Computed values

With transition-state theory with Eckart tunneling on PBE0-D3(BJ)//ωB97X-D3(BJ), we obtain for the gas-phase ligand exchange SnCl4 + Al(C2H5)3 → Sn(C2H5)Cl3 + Al(C2H5)2Cl (remark: not checked against measurements; overstated, as the saddle lies below the reactants) a log10 of the bimolecular rate constant in cm³/(molecule·s) at 100 °C (high-pressure limit) of -14.0, a log10 of the bimolecular rate constant in cm³/(molecule·s) at 200 °C (high-pressure limit) of -14.3, a log10 of the bimolecular rate constant in cm³/(molecule·s) at 300 °C (high-pressure limit) of -14.5 and a log10 of the bimolecular rate constant in cm³/(molecule·s) at 400 °C (high-pressure limit) of -14.6.